Computed values

At the rev-vdW-DF2//r2SCAN+rVV10 level, the reaction N-H* + MoCl5 → N-MoCl4* + HCl on aminated monoclinic HfO2(001), with 3.8 bridging NH2 and 3.8 bridging OH per nm² (1.06 nm² cell) (remark: r2SCAN+rVV10 missed its lab check on barriers; other bonds change too; the slab has a lower form) shows an ETS relative to the separated reactants of -0.63 eV. At the HSE06-D3(BJ)//r2SCAN+rVV10 level, the reaction Hf(OtBu)4 → Hf(OtBu)3* + OtBu* (with one of the surface's OH pulled off it and onto the Hf in the product's settled form; Hf(OtBu)4 = tetrakis(tert-butoxo)hafnium) on amorphous InGaZnO4 surface with an OH density of 6.9 nm⁻² (cell footprint 2.33 nm²) (remark: r2SCAN+rVV10 missed its lab check on barriers; a lower path may exist; one patch of a glass that a learned potential made; the slab has a lower form) shows an ETS relative to the separated reactants of -1.09 eV. According to optB88-vdW//r2SCAN+rVV10, the reaction HfCl4 → HfCl3* + Cl* at a full inhibitor layer of butylsilane (bound by SiH3(nBu) → SiC4H10* + H2; 6.3 per nm²), less one molecule per cell, on clean (0001) surface of ruthenium (cell footprint 1.57 nm²) (remark: not checked against measurements; the inhibitors move aside, over an unknown barrier; the reference layer relaxed to a lower form; the top may be a constrained point on the way into the layer) has an ETS relative to the separated reactants of 2.17 eV and a change in transition-state energy on inhibition, inhibited minus uninhibited, most favourable site on each surface of 4.41 eV. According to r2SCAN+rVV10, the reaction [C6H6N]* + NiCp2 → C5H5* + [C6H6N]Ni(C5H5) (NiCp2 = bis(cyclopentadienyl)nickel) at a full inhibitor layer of aniline (bound by aniline → C6H6N* + ½ H2; 5.4 per nm²) on clean (111) surface of copper (cell footprint 1.48 nm²) (remark: not checked against measurements; a surface atom is drawn up, over an unknown barrier; from a constrained structure, not a true saddle) has an ETS relative to the separated reactants of 2.76 eV and an energy barrier with respect to the adsorbed state of 3.17 eV. According to r2SCAN+rVV10, the reaction O-H* + AlHMe2 → O-AlHMe* + CH4 (AlHMe2 = hydridodimethylaluminium) at a full inhibitor layer of (dimethylamino)trimethylsilane (bound by SiMe3(NMe2) + H* → SiC3H9* + C2H7N; 2.8 per nm²), less one molecule per cell, on amorphous SiO2 surface with an OH density of 4.1 nm⁻² (cell footprint 1.45 nm²) (remark: not checked against measurements; one patch of a glass that a learned potential made; the slab has a lower form) has an ETS relative to the separated reactants of -0.35 eV, an energy barrier with respect to the adsorbed state of 0.64 eV, a change in transition-state energy on inhibition, inhibited minus uninhibited, most favourable site on each surface of 0.68 eV, an E(adsorbed products) − E(separated reactants) of -2.66 eV and a net reaction energy with reactants and products at infinite separation of -2.48 eV. According to rev-vdW-DF2//r2SCAN+rVV10, the reaction Ta(NtBu)(NMe2)3 → Ta(NtBu)(NMe2)2* + NMe2* (Ta(NtBu)(NMe2)3 = (tert-butylimido)tris(dimethylamido)tantalum) at a full inhibitor layer of (dimethylamino)trimethylsilane (bound by SiMe3(NMe2) → SiC5H14N* + ½ H2; 2.0 per nm²) on clean (110) surface of molybdenum (cell footprint 1.54 nm²) (remark: not checked against measurements; from a constrained structure, not a true saddle; the inhibitors move aside, over an unknown barrier) has an ETS relative to the separated reactants of 1.45 eV, an energy barrier with respect to the adsorbed state of 1.97 eV and a change in transition-state energy on inhibition, inhibited minus uninhibited, most favourable site on each surface of 4.85 eV. According to r2SCAN+rVV10, the reaction MoO2Cl2 → MoOCl2* + O* at a full inhibitor layer of ethanol (bound by EtOH → C2H5O* + ½ H2; 6.7 per nm²), less one molecule per cell, on bare W(110) (1.48 nm² cell) (remark: not checked against measurements; the reference layer relaxed to a lower form; the top may be a constrained point on the way into the layer; the top of the way in, as none of the reaction's own was located) has an ETS relative to the separated reactants of -0.99 eV and a change in transition-state energy on inhibition, inhibited minus uninhibited, most favourable site on each surface of 4.04 eV. According to r2SCAN+rVV10, the reaction O-H* + MoCl5 → O-MoCl4* + HCl at a full inhibitor layer of (dimethylamino)trimethylsilane (bound by SiMe3(NMe2) + H* → SiC3H9* + C2H7N; 3.4 per nm²), less one molecule per cell, on Si(100)-(2×1), with one OH and one H on each dimer, and every OH on the same side of the row (1.18 nm² cell) (remark: not checked against measurements; its electronic state is in doubt) has an ETS relative to the separated reactants of 0.27 eV and a change in transition-state energy on inhibition, inhibited minus uninhibited, most favourable site on each surface of 1.16 eV. At the r2SCAN+rVV10 level, the reaction [C4H9S]* + MoO2Cl2 → Cl* + [C4H9S]MoO2Cl at a full inhibitor layer of butanethiol (bound by BuSH → C4H9S* + ½ H2; 7.0 per nm²) on clean (111) surface of rhodium (cell footprint 0.99 nm²) (remark: not checked against measurements; a lower path may exist; an inhibitor lifts off the surface, over an unknown barrier; from a constrained structure, not a true saddle; includes a rearrangement of the surface; r2SCAN+rVV10's magnetism here may be an artefact) shows an ETS relative to the separated reactants of 4.38 eV and an energy barrier with respect to the adsorbed state of 4.91 eV. According to r2SCAN+rVV10, the reaction GaCl3 → GaCl2* + Cl* at a full inhibitor layer of butanethiol (bound by BuSH → C4H9S* + ½ H2; 5.6 per nm²), less one molecule per cell, on pristine TiN(100) (cell footprint 1.78 nm²) (remark: not checked against measurements; from a constrained structure, not a true saddle; other bonds change too; the reference layer relaxed to a lower form; the top may be a constrained point on the way into the layer) has an ETS relative to the separated reactants of 0.06 eV and a change in transition-state energy on inhibition, inhibited minus uninhibited, most favourable site on each surface of 3.11 eV. At the HSE06-D3(BJ)//r2SCAN+rVV10 level, the reaction O-H* + MoF6 → O-MoF5* + HF on GaN(0001) fully covered by OH and H2O in a 3:1 ratio, one per top Ga site (cell footprint 1.05 nm²) (remark: r2SCAN+rVV10 missed its lab check on barriers; a higher saddle may lie on the way; the polar slab has an unscreened field; the slab has a lower form) shows an ETS relative to the separated reactants of -1.19 eV. At the rev-vdW-DF2//r2SCAN+rVV10 level, the reaction [C4H9S]* + Ru(tmm)(CO)3 → [C4H9S]Ru(tmm)(CO)2* + CO (Ru(tmm)(CO)3 = tricarbonyl(trimethylenemethane)ruthenium) at a full inhibitor layer of butanethiol (bound by BuSH → C4H9S* + H*; 4.4 per nm²), less one molecule per cell, on bare NiSi(010) surface, indexed in Pnma with b as the shortest axis (cell footprint 1.13 nm²) (remark: not checked against measurements; a spectator ligand has slipped on or left its metal; from a constrained structure, not a true saddle; the products lie above the transition state; the reference layer relaxed to a lower form; the slab has a lower form) shows an ETS relative to the separated reactants of 2.33 eV. At the rev-vdW-DF2//r2SCAN+rVV10 level, the reaction [C8H17O3P]H* + HfCp(NMe2)3 → [C8H17O3P]Hf(C5H5)(NMe2)2* + HNMe2 (HfCp(NMe2)3 = (cyclopentadienyl)tris(dimethylamido)hafnium) at a full inhibitor layer of octylphosphonic acid (bound by OctPO3H2 + NH2* → PC8H18O3* + NH3; 4.3 per nm²), less one molecule per cell, on amorphous Si3N4 with 4.3 NH2 and 4.3 NH per nm² (1.16 nm² cell) (remark: not checked against measurements; its edge-sharing tetrahedra may be unusually reactive; one patch of a glass that a learned potential made; the reference layer relaxed to a lower form; the slab has a lower form) shows an ETS relative to the separated reactants of 1.22 eV, an energy barrier with respect to the adsorbed state of 1.85 eV, an E(adsorbed products) − E(separated reactants) of -0.37 eV and a net reaction energy with reactants and products at infinite separation of 0.40 eV. According to HSE06-D3(BJ)//r2SCAN+rVV10, the reaction Ru(tmm)(CO)3 → C7H5O3Ru* + H* (by C-H scission, and then H2O leaves to the gas; Ru(tmm)(CO)3 = tricarbonyl(trimethylenemethane)ruthenium) at a full inhibitor layer of 3-hexyne (bound by hexyne + H* → C6H11*; 2.8 per nm²), less one molecule per cell, on model of the native oxide film on cobalt, wurtzite CoO(0001) with bridging OH at a surface density of 5.7 nm⁻² (cell footprint 1.40 nm²) (remark: not checked against measurements; from a constrained structure, not a true saddle; the highest top is that of the by-product's leaving; the true top may be higher) has an ETS relative to the separated reactants of 1.43 eV, an energy barrier with respect to the adsorbed state of 2.11 eV and an energy of an earlier top, at which the bonds change (relative to the separated reactants) of 0.51 eV. At the optB88-vdW//r2SCAN+rVV10 level, the reaction Ge-H* + MoOCl4 → Ge-Cl* + MoHOCl3 on Si0.5Ge0.5(100) with Si–Ge dimers each carrying OH on the Si and H on the Ge, the OH alternating sides along the row (cell footprint 1.22 nm²) (remark: r2SCAN+rVV10 missed its lab check on barriers; one random arrangement of the alloy) shows an ETS relative to the separated reactants of -0.79 eV. At the rev-vdW-DF2//r2SCAN+rVV10 level, the reaction Hf(NEtMe)4 → Hf(NEtMe)3* + NEtMe* (with further changes of bonds; Hf(NEtMe)4 = tetrakis(ethylmethylamido)hafnium) on hydroxyl-covered wurtzite ZnO(0001) (bridging OH coverage 5.6 nm⁻²) (cell footprint 1.08 nm²) (remark: r2SCAN+rVV10 missed its lab check on barriers; crowded by its periodic images; the polar slab has an unscreened field) shows an ETS relative to the separated reactants of -2.12 eV. At the rev-vdW-DF2//r2SCAN+rVV10 level, the reaction MoO2(acac)2 → C10H13MoO6* + H* (by C-H scission, with the H going to the surface's N; MoO2(acac)2 = bis(acetylacetonato)dioxomolybdenum) on bare cubic TaN(100), distorted (1.54 nm² cell) (remark: r2SCAN+rVV10 missed its lab check on barriers; a structure isn't fully relaxed; crowded by its periodic images; its electronic state is in doubt; other bonds change too; the ideal slab's distortion is peculiar to this cell) shows an ETS relative to the separated reactants of -6.07 eV. According to optB88-vdW//r2SCAN+rVV10, the reaction Ru(EtCp)(dmpd) → C14H19Ru* + H* (by C-H scission; Ru(EtCp)(dmpd) = (2,4-dimethylpentadienyl)(ethylcyclopentadienyl)ruthenium) on clean TiSi2(001) with the C54 structure (cell footprint 1.57 nm²) (remark: r2SCAN+rVV10 missed its lab check on barriers; a higher saddle may lie on the way; the slab has a lower form) has an ETS relative to the separated reactants of -1.93 eV. At the optB88-vdW//r2SCAN+rVV10 level, the reaction O-H* + InCp → O-In* + CpH (InCp = (cyclopentadienyl)indium) at a full inhibitor layer of aniline (bound by aniline + OH* → C6H6N* + H2O; 4.5 per nm²) on amorphous Al2O3 surface with an OH density of 7.2 nm⁻² (cell footprint 1.11 nm²) (remark: not checked against measurements; one patch of a glass that a learned potential made; the slab has a lower form) shows an ETS relative to the separated reactants of 1.65 eV, an energy barrier with respect to the adsorbed state of 2.09 eV, a change in transition-state energy on inhibition, inhibited minus uninhibited, most favourable site on each surface of 1.94 eV, an E(adsorbed products) − E(separated reactants) of -0.03 eV and a net reaction energy with reactants and products at infinite separation of 0.33 eV. According to optB88-vdW//r2SCAN+rVV10, the reaction MoO2Cl2 → MoOCl2* + O* at a full inhibitor layer of butylphosphonic acid (bound by BuPO3H2 → PC4H10O3* + ½ H2; 5.4 per nm²), less one molecule per cell, on clean (0001) surface of cobalt (cell footprint 1.47 nm²) (remark: not checked against measurements; from a constrained structure, not a true saddle; the inhibitors move aside, over an unknown barrier; the top may be a constrained point on the way into the layer) has an ETS relative to the separated reactants of 0.09 eV and a change in transition-state energy on inhibition, inhibited minus uninhibited, most favourable site on each surface of 1.59 eV. According to HSE06-D3(BJ)//r2SCAN+rVV10, the reaction Si(nPr)(OMe)3 → Si(nPr)(OMe)2* + OMe* (with one of the surface's OH pulled off it and onto the Si; Si(nPr)(OMe)3 = trimethoxy(propyl)silane) on hydroxylated m-ZrO2(-111) surface (4.5 bridging OH/nm²) (cell footprint 1.33 nm²) (remark: r2SCAN+rVV10 missed its lab check on barriers; a higher saddle may lie on the way) has an ETS relative to the separated reactants of -1.72 eV. At the RPBE//r2SCAN+rVV10 level, the reaction Ti(NMe2)4 → Ti(NMe2)3* + NMe2* (Ti(NMe2)4 = tetrakis(dimethylamido)titanium) on disordered RuO2 adlayer on Ru(0001) with surface OH coverage of 3.8 per nm² (model of native RuOx on Ru) (cell footprint 1.57 nm²) (remark: r2SCAN+rVV10 missed its lab check on barriers; its electronic state is in doubt; one patch of a glass that a learned potential made; other bonds change too) shows an ETS relative to the separated reactants of 2.22 eV. At the rev-vdW-DF2//r2SCAN+rVV10 level, the reaction [C4H7O]* + MoCl5 → Cl* + [C4H7O]MoCl4* at a full inhibitor layer of butanal (bound by butanal → C4H7O* + ½ H2; 5.4 per nm²) on clean (111) surface of platinum (cell footprint 1.67 nm²) (remark: not checked against measurements; an unconfirmed saddle; the reference layer relaxed to a lower form) shows an ETS relative to the separated reactants of 1.43 eV. At the HSE06-D3(BJ)//r2SCAN+rVV10 level, the reaction O-H* + Hf(NMe2)4 → O-Hf(NMe2)3* + HNMe2 (Hf(NMe2)4 = tetrakis(dimethylamido)hafnium) at a full inhibitor layer of aniline (bound by aniline + OH* → C6H6N* + H2O; 3.3 per nm²) on (0001)-oriented hexagonal La2O3 with a hydroxyl-terminated surface carrying 10.0 OH sites per nm² (cell footprint 1.20 nm²) (remark: not checked against measurements; a higher saddle may lie on the way; an unconfirmed saddle; the slab has a lower form; the surface has many forms, and lower ones may exist) shows an ETS relative to the separated reactants of 1.40 eV, an energy barrier with respect to the adsorbed state of 2.25 eV and a change in transition-state energy on inhibition, inhibited minus uninhibited, most favourable site on each surface of 3.32 eV.